formula, symmetry, theory, remark, electron effective mass [m0]
Lu6 Nb1 O14 Ta1, "C2/m, No. 12", RPBE, doubtful, 2.27
In2 S1 Se1, "R3m, No. 160", PBE+D3(BJ), -, 0.11
Sc4Au4SnGe3, P-43m, SCAN, -, 0.64
Ga2 In2 Se3 Te1, "Pm, No. 6", PBEsol+D3(BJ), doubtful: the gap is so narrow that the bands may be inverted, 0.06